Al-doped Σ5 (001) twist grain boundary of fcc Rh, with 1.38 solute atoms per square nanometre by RPBE (remark: the same calculation in r2SCAN missed its lab check) -> ΔE_seg of the lowest-energy segregation site vs. the most stable bulk Rh site (negative = favourable) -0.14 eV
alpha-quartz SiO2 (P3221), Zn on Si's site, in its lowest form at each charge by hybrid DFT (HSE06) (remark: not checked against measurements) -> relaxation volume ΔV_rel of the -2 charge state, Fermi energy at the valence band edge 12.3 Å3, trace of the relaxation volume tensor for q = -2, EF at the CBM -21.4 Å3, biaxial strain coefficient of the formation energy ((001) plane, tensile strain positive) in charge state -2, Fermi energy at the valence-band maximum -63 meV/%, dE_f/dε for uniaxial stress ∥ [100] (ε > 0 in tension, q = -2, EF = E_VBM, min. over orientations) -43 meV/%, max. dE_f/dε over orientations (uniaxial stress ∥ [100], tensile ε > 0, q = -2, EF = E_VBM) -4 meV/%
amorphous InGaZnO_x (In/Ga/Zn molar ratio 2/1/1), O atom (neighbours Ga at 1.83 Å (which has 4 O), Zn at 1.92 Å (4 O), In at 2.17 Å (5 O), In at 2.63 Å (6 O); 2.9 Å from the defect) at an O vacancy (charge +2; the missing O was bonded to 2 In and 1 Ga; nearest metals In at 2.3 Å, Ga at 2.4 Å, In at 2.4 Å, In at 2.7 Å and Ga at 3.5 Å), smeared by 1 eV, energy axis anchored to the peak position measured for ZnO by r2SCAN with half a core hole (remark: not checked against measurements; a learned potential made the glass; includes a lasting rearrangement of the glass) -> O K-edge absorption cross section at the 1st of 2 peaks 1.07 Mb, O K-edge absorption cross section at the 2nd of 2 peaks 0.87 Mb
glassy SiO_x at x = 1.75 (Si40O70 structural model), one Ar atom, passing through a ring of 7 Si and 7 O at one periodic cell's bottleneck, centred 1.96 Å from the nearest atom of the undisturbed structure, closest contact 2.60 Å between Ar of the gas and O of the glass by r2SCAN+rVV10 (remark: the glass is a bond-switching model) -> site-to-site jump distance across the barrier 9.0 Å, largest net atomic displacement in the glass network on barrier crossing 0.0 Å, single-hop migration barrier from the shallower site (coarser settings) 1.39 eV, hopping barrier for that one jump from its deeper minimum, using coarser settings 1.41 eV
the reaction CCHCHCO* → CHCHC* + CO* on Ru(0001) by rev-vdW-DF2 (remark: this method missed its lab check; the saddle is mainly another motion than the bond's breaking) -> activation energy (Ea) relative to the adsorbed reactant state 0.79 eV
gaseous NbH2, name: niobium dihydride by ωB97M-V//ωB97X-D3(BJ) -> spin multiplicity of the lowest electronic state 4
the gas-phase dissociation SiH2(NHtBu) → SiH(NHtBu) + H by r2SCAN-D4//ωB97X-D3(BJ) (remark: not checked against measurements) -> dissociation energy at 0 K 2.35 eV
breakdown of OCHNCHC(O)O already adsorbed on copper (111) into CHNCHO* and CO2* by RPBE//rev-vdW-DF2 -> activation energy (Ea) relative to the adsorbed reactant state 0.66 eV
the reaction CHOH* → COH* + H* on Mo(321) by harmonic transition-state theory on r2SCAN+rVV10//rev-vdW-DF2 (remark: the same calculation in rev-vdW-DF2 missed its lab check on barriers) -> decadic logarithm of the forward rate coefficient in s⁻¹ at 200 °C 11.8, decadic logarithm of the forward rate coefficient in s⁻¹ at 300 °C 12.1, decadic logarithm of the forward rate coefficient in s⁻¹ at 400 °C 12.3, log10 of the backward rate constant in site⁻¹ s⁻¹ at 300 °C and unit coverages 3.1
polar orthorhombic (Pca21) Hf0.5Zr0.5O2 with Mg on 3.12% of the cation sites and compensating vacancies on 1.56% of the O sites, (001) film at +1% biaxial strain, one quasi-random Zr16Hf15MgO63 cell by HSE06 on r2SCAN+rVV10 geometries (remark: not checked against measurements) -> calculated VBM–CBM gap (counting any defect levels) 5.23 eV
amorphous In-Ga-O with In:Ga = 3:1, O atom (bonded to 2 In and 1 Ga; 3.27 Å from the defect) at interstitial H (charge -1; as a hydroxyl; nearest metals Ga at 2.5 Å, Ga at 2.5 Å, In at 2.5 Å, In at 2.6 Å and In at 2.7 Å) by DFT (r2SCAN) (remark: not checked against measurements; a learned potential made the glass; metals trap two of the electrons, and in HSE06 such forms are almost never as stable as charge +1; without the cell's charged background, about 0.2 eV higher per unit of positive charge; with the core hole its sign may differ) -> initial-state O 1s core-level binding energy shift relative to the O average in the defect-free film -0.04 eV, defect-induced initial-state shift in the O 1s binding energy of the same atom 0.00 eV
amorphous InGaZnO_x (In/Ga/Zn molar ratio 1/3/2), O atom (bonded to 1 In, 2 Ga and 1 Zn at 1.89 to 2.36 Å), no defects, quench #2 by r2SCAN with semicore states (remark: such values missed their lab check; a learned potential made the glass) -> ¹⁷O quadrupolar coupling constant C_Q 3.80 MHz
Si2N2O (Cmc21), H–vacancy complex (H(i)–V(N)), charge -1, spin 1/2, about C1 symmetry, nucleus: Si with 1 O at 1.65 Å, 2 N at 1.75 to 1.77 Å and 1 Si at 2.52 Å, 3.11 Å from the atom with the most spin by hybrid DFT (HSE06) (remark: this charge is never the stable one) -> atomic spin population (Voronoi partitioning) 0.145 electrons, local s-channel spin population (PAW-sphere projection) 0.040 electrons, p-projected spin magnetization within the atom's PAW sphere 0.051 electrons, d-projected spin magnetization within the atom's PAW sphere 0.003 electrons
amorphous InGaZnO_x (In/Ga/Zn molar ratio 3/1/1), In atom (bonded to 5 O; 3.76 Å from the defect) at interstitial H (charge -1; as a hydroxyl; nearest metals In at 2.7 Å, In at 2.7 Å, In at 2.9 Å, In at 3.0 Å and Ga at 3.0 Å) by LAK on r2SCAN geometries (remark: such values missed their lab check, which had only other elements; a learned potential made the glass; metals trap two of the electrons, and in HSE06 such forms are almost never as stable as charge +1) -> ¹¹⁵In nuclear quadrupole coupling constant (C_Q) -79 MHz
amorphous InGaZnO_x (In/Ga/Zn molar ratio 1/4/1), O atom (bonded to 4 Ga; to 3 Ga without the defect; 2.08 Å from the defect) at an O vacancy (charge +2; the missing O was bonded to 3 Ga; nearest metals Ga at 1.8 Å, Ga at 2.1 Å, Ga at 2.3 Å, In at 2.8 Å and Ga at 3.3 Å) by HSE06 on r2SCAN geometries (remark: such values missed their lab check; a learned potential made the glass; includes a lasting rearrangement of the glass) -> ¹⁷O quadrupolar coupling constant C_Q -1.71 MHz
amorphous InGaZnO_x (In/Ga/Zn molar ratio 1/3/6), O atom (bonded to 1 Ga and 3 Zn at 1.87 to 2.03 Å), no defects, quench #4 by DFT (r2SCAN) (remark: such values missed their lab check; a learned potential made the glass) -> ¹⁷O quadrupolar coupling constant C_Q -1.28 MHz, EFG tensor asymmetry 0.29
bare α-Al2O3(0001), reaction AlMe3 → AlMe2* + Me* (dissociative adsorption), computational cell spanning 1.37 nm^2 by rev-vdW-DF2//r2SCAN+rVV10 (remark: not checked against measurements; the path is probably at a poor site) -> reaction energy ΔEr with respect to the isolated reactants -2.65 eV
isolated neutral Ar–Sr diatomic system, b = 0 trajectory on the lowest electronic state found, as a function of relative translational energy by scalar-relativistic MP2 (remark: not checked against measurements; less sure, as one determinant describes the pair poorly) -> classical turning point at 100 eV 1.095 Å
Si(100)-(2×1):H,OH (one OH and one H per dimer, every OH on the same side of the row) after substituting Cl for 2.5 OH per nm², in-plane supercell area: 1.18 nm2 by r2SCAN+rVV10 (remark: this method missed its lab check on level shifts) -> vacuum potential energy step change from the unmodified surface, relative to the deep-slab potential 0.76 eV
CN* → C* + N* on Al/Ni-terminated NiAl(110) by rev-vdW-DF2 (remark: this method missed its lab check) -> activation energy (Ea) relative to the adsorbed reactant state 1.89 eV
TaN (P-62m), H at an interstitial site, energetically preferred site, H with 4 Ta and 6 N neighbors, referenced to H2 gas by PBEsol on rescaled r2SCAN geometries (remark: not checked against measurements) -> heat of solution without zero-point correction 0.78 eV, ΔE_sol (with r2SCAN ZPE correction) 0.89 eV
CoSi2 (Fm-3m), off-center Zr on the Co site by RPBE + defect scattering theory (remark: not checked against measurements; may not be converged with the cell's size) -> residual resistivity per atomic percent in the dilute limit 20.5 μΩ cm per at.%
amorphous In-Ga-O with In:Ga = 2:1, O atom (bonded to 2 In and 1 Ga; 2.68 Å from the defect) at interstitial H (charge -1; as H on metal; nearest metals In at 1.8 Å, In at 2.2 Å, Ga at 2.3 Å, In at 2.6 Å and Ga at 3.5 Å) by HSE06 on r2SCAN geometries (remark: such values missed their lab check; a learned potential made the glass; usually not the lowest form at this charge) -> ¹⁷O quadrupolar coupling constant C_Q 5.96 MHz
TiCl4(g) + 4 SiH2I2(g) → TiSi2(s) + 2 SiI2(g) + 4 HCl(g) + 4 HI(g) by r2SCAN+rVV10//rev-vdW-DF2 (remark: this method missed its lab check, putting depositions too far uphill) -> reaction energy without zero-point or thermal corrections 8.99 eV, Gibbs reaction energy at 200 °C, all gases at 1 bar each 5.64 eV, Gibbs reaction energy at 300 °C, all gases at 1 bar each 5.01 eV, Gibbs reaction energy at 400 °C, all gases at 1 bar each 4.37 eV